First-principles data

[r2SCAN] β-silicon nitride, Si-site vanadium, charge +1, atom: Si with 4 N at 1.72 to 1.77 Å, 3.1 Å from the defect: net Bader charge on Si in the ground state = 3.08 e, defect-induced change in the Bader charge on silicon = 0.00 e
[HSE06 on r2SCAN+rVV10 geometries] P-doped 2H-MoS2 (P63/mmc, 6.25% of S sites substituted, 2.3×10²¹ cm⁻³), bulk layered structure, periodically repeated neutral impurities, r2SCAN+rVV10 lattice of the pure host, spin-orbit coupling not included (remark: not checked against measurements): EV − EF (undoped host with the same number of holes in jellium) = 0.745 eV